Simulation summary

2H-tungsten(IV) selenide; HSE06+D3(BJ); computed energy gap 1.49 eV; vs expt.: band gap = 1.2 eV (2H, bulk, indirect)